a single Mn adatom on bare WC(0001), ending in W by r2SCAN+rVV10 (remark: this method missed its lab check on metal adatoms; functionals disagree on its spin) -> adsorption energy from the free atom (negative if bound) -3.061 eV
In-doped ZnTe (F-43m, 2.8×10²⁰ cm⁻³, 1.56% of Zn sites substituted), neutral dopant repeated periodically, cell clamped at the dopant-free r2SCAN+rVV10 lattice, SO coupling ignored by LAK on r2SCAN geometries (remark: not checked against measurements) -> calculated mean energy of the majority-spin In s level in the gap (above the valence band edge) 1.79 eV, calculated bottom of the majority-spin In s level in the gap (above the valence band edge) 1.58 eV, calculated top of the majority-spin In s level in the gap (above the valence band edge) 1.85 eV, filling of the majority-spin In s level in the gap 100 %, share on In of the majority-spin In s level in the gap 32 %
the reaction Hf(HCl)Cp(NH)Cl2* → HfCp(NH)Cl2* + HCl* on Hf/N-terminated HfN(100) by harmonic transition-state theory on rev-vdW-DF2 (remark: this method missed its lab check on barriers; an adsorbate's ring lies on the surface, and has nearly left its metal; the barrier may be far too high, as the path may not begin at the reactant's lowest pose; only an estimate, as no saddle converged; a reactant or product has no intact minimum) -> log10 of the forward rate constant in s⁻¹ (200 °C) 6.7, log10 of the forward rate constant in s⁻¹ (300 °C) 7.7, log10 of the forward rate constant in s⁻¹ (400 °C) 8.4
a-InGaZnO4 (cooling rate 3 K/ps), O atom (neighbours Ga at 1.77 Å (which has 3 O), Zn at 1.96 Å (4 O), In at 2.19 Å (5 O); 3.48 Å from the defect) at an O vacancy (charge +2; the missing O was bonded to 1 Ga and 2 Zn; nearest metals Zn at 2.2 Å, Ga at 2.7 Å, Zn at 2.8 Å, Zn at 3.0 Å and Ga at 3.5 Å) by LAK with a full core hole on r2SCAN geometries (remark: such values missed their lab check; a learned potential made the glass; includes a lasting rearrangement of the glass) -> shift of the onset of the O K-edge absorption (relative to the same atom without the defect) -0.37 eV, shift of the centroid of the O K-edge absorption (relative to the same atom without the defect) -0.07 eV
baddeleyite (ZrO2), defect pair of a Nb dopant on a Zr site and a H interstitial, charge +1, spin 1/2, about C1 symmetry, nucleus: Zr with 7 O at 2.05 to 2.26 Å, 3.41 Å from the atom with the most spin by r2SCAN on HSE06 geometries (remark: not checked against measurements) -> quadrupole coupling eQVzz/h of ⁹¹Zr -25.0 MHz
bare GaAs(110), reaction Ga(CH3)3(g) → Ga(CH3)2* + CH3* (dissociative adsorption; Ga(CH3)2 goes to the As atom and CH3 to the In atom) at two bonded surface atoms (bare In and bare As), 1.35 nm² supercell by rev-vdW-DF2//r2SCAN+rVV10 (remark: not checked against measurements; the adsorbed state is at another site) -> adsorption energy before reaction (negative if bound) -0.74 eV
orthorhombic rhodium silicide (RhSi) (space group Pnma, #62), Y diffusion by exchange with a vacancy, at a Rh lattice site with a paired Rh vacancy, cell axes ordered b < a < c by PBEsol on r2SCAN geometries (remark: the same calculation in r2SCAN missed its lab check; may not be converged with the cell's size; an upper bound) -> activation energy of diffusion at a fixed vacancy concentration 1.06 eV
CCCHC(O)CO* → CCCHCO* + CO* on Rh(100) by optB88-vdW//rev-vdW-DF2 (remark: not checked against measurements) -> reaction energy (each species adsorbed separately) -0.96 eV
hexagonal BN, missing B atom, net spin moment: 1 μB for charge -2, 0 μB for charge -3, metastable defect configuration for charge -2 by DFT (r2SCAN) (remark: an unsure charge correction; this method missed its lab check) -> transition level above valence band (-2/-3) 3.84 eV, transition level below conduction band (-2/-3) 0.94 eV
wurtzite AlN, defect pair of a Be dopant on an Al site and a Zr dopant on an Al site, charge +1, spin 1/2, about C1 symmetry, nucleus: N with 4 Al at 1.89 to 1.90 Å, 2.87 Å from the atom with the most spin by hybrid DFT (HSE06) -> net p spin on the atom (in its PAW sphere) 0.033 electrons
bare Mo(110), band of the in-plane vibration of H bonded to three Mo (the lower in wavenumber of 2 such; one mode per cell) at the reacting site after the step NMe2* → MeN=CH2* + H* (earlier: NMe2 is adsorbed alone), 1.1 nm² cell by DFT-PBEsol (remark: not checked against measurements; the product may have lower forms) -> infrared intensity (per cell, field normal to the surface) 0.0 km/mol
lone indium (In) atom on free-standing pristine graphene, lattice stretched 2% in both in-plane directions by rev-vdW-DF2 on r2SCAN+rVV10 geometries (remark: not checked against measurements) -> barrier to pass through the sheet from where it lands 11.36 eV
amorphous InGaZnO_x (In/Ga/Zn molar ratio 1/1/4), O atom (bonded to 1 In, 1 Ga and 2 Zn; 3.82 Å from the defect) at an O vacancy holding one H (charge +1; as H on metal; the missing O was bonded to 2 Ga and 2 Zn; nearest metals Ga at 1.8 Å, Ga at 1.9 Å, Zn at 2.5 Å, Zn at 2.7 Å and Zn at 3.3 Å) by DFT (r2SCAN) (remark: such values missed their lab check; a learned potential made the glass; includes a lasting rearrangement of the glass) -> quadrupole coupling C_Q of ¹⁷O -3.59 MHz, field-gradient asymmetry η 0.20
pre-reaction complex for the gas-phase abstraction reaction Ta(CH3O)5 + F → Ta(CH3O)4(HCHO) + HF, spin doublet by r2SCAN-D4//ωB97X-D3(BJ) (remark: not checked against measurements) -> enthalpy at 298 K relative to the separated reactants -277.1 kJ/mol
gas-phase dissociative ionization e⁻ + BMe3(OMe2) → BMe2(OMe2) + CH3⁺ + 2 e⁻ by ωB97M-V//ωB97X-D3(BJ) (remark: not checked against measurements) -> thermochemical threshold energy at 0 K 14.05 eV
CH3CHCH2/Mo5Si3(110) (Si-terminated) by rev-vdW-DF2 -> zero-point energy change on adsorption 0.06 eV, net Bader charge on the adsorbate -1.15 e, work function change on adsorption (one adsorbate per 1.01 nm²) -0.48 eV, highest harmonic wavenumber of the adsorbate 2998 cm-1
a-Ga2O3, O atom (bonded to 3 Ga at 1.84 to 2.13 Å), melt-quench model no. 5, without defects by LAK on r2SCAN geometries (remark: such values missed their lab check; a learned potential made the glass) -> quadrupole coupling C_Q of ¹⁷O 6.04 MHz
substitutional Ti replacing one N atom at a depth of 2.1 Å beneath the TiN(100) surface, structural relaxation displaces titanium from the site by rev-vdW-DF2 (remark: this method missed its lab check on pure metals; metastable, as a structure with a displaced host atom lies over 1 eV lower) -> substitution energy (Ti taken from solid Ti, N returned to gaseous NH3 minus 3/2 H2) 9.02 eV
amorphous oxide of In and Ga in the atomic ratio 1:5, Ga atom (bonded to 5 O; 3.92 Å from the defect) at an O vacancy (charge 0; the missing O was bonded to 1 In and 2 Ga; nearest metals Ga at 1.4 Å, In at 1.7 Å, Ga at 2.6 Å, Ga at 3.5 Å and Ga at 3.5 Å) by HSE06 on r2SCAN geometries (remark: such values missed their lab check; a learned potential made the glass; includes a lasting rearrangement of the glass) -> quadrupole coupling C_Q of ⁷¹Ga 17.0 MHz
gas-phase silylation Cu(P(CH3)3)(acac) + Si2H6 → Cu(P(CH3)3)(SiH3) + SiH3OC(CH3)(CHC(CH3)(O)), acac: acetylacetonate by transition-state theory with Eckart tunneling on ωB97M-V//ωB97X-D3(BJ) (remark: not checked against measurements) -> log10 of the rate constant in cm³ molecule⁻¹ s⁻¹ (100 °C, high-pressure limit) -24.8, log10 of the rate constant in cm³ molecule⁻¹ s⁻¹ (200 °C, high-pressure limit) -22.9, log10 of the rate constant in cm³ molecule⁻¹ s⁻¹ (300 °C, high-pressure limit) -21.6, log10 of the rate constant in cm³ molecule⁻¹ s⁻¹ (400 °C, high-pressure limit) -20.7
perovskite cell of 8 SrTiO3 units with 4 of its strontium atoms replaced by lead, one special quasirandom structure, stress-free, space group P42mc by r2SCAN+rVV10 (remark: not checked against measurements) -> calculated band gap 2.21 eV
Mn replacing Si at the CoSi2(111)/w-AlN(000-1) coincidence interface (Si-terminated CoSi2, N-terminated AlN), area per solute 1.10 nm², supercell with 9:13 surface cells, rotation angle 13.9°, in-plane strains in AlN of 0.7% and 0.7% by DFT (r2SCAN) (remark: not checked against measurements; an idealized interface, with no sites tried inside the AlN; the conductor would break within itself first) -> free-surface segregation energy from a substitutional site in bulk CoSi2 (negative if bound) (solute on the CoSi2 fracture surface) -0.83 eV
silicon dangling bond back-bonded to three silicon atoms near the interface of HfO2 with Si(001), 0.6 Å into the Si from interface 1, the upper (001) face of Si against HfO2, total charge 0, reaction: Si• + NH3 → Si-NH2 + H by r2SCAN+rVV10 + transition-state theory with a kT/h prefactor (remark: one path at one site in one model; the bonds that change differ from those named; the released atom ends up bonded, not free; the products have a lower arrangement; not checked against measurements) -> log10 of the zero-point-corrected reverse rate per second (at 125 °C) 4.3, log10 of the zero-point-corrected reverse rate per second (at 400 °C) 8.1
gaseous Te(OMe)2, name: dimethoxotellurium by binary-encounter-Bethe (BEB) theory on G0W0 levels//ωB97X-D3(BJ) (remark: not checked against measurements) -> total electron-impact ionization cross section at 10 eV 0.529 Å², total electron-impact ionization cross section at 12 eV 1.27 Å², total electron-impact ionization cross section at 15 eV 2.84 Å², total electron-impact ionization cross section at 20 eV 5.93 Å², total electron-impact ionization cross section at 30 eV 10.4 Å², total electron-impact ionization cross section at 50 eV 14.0 Å²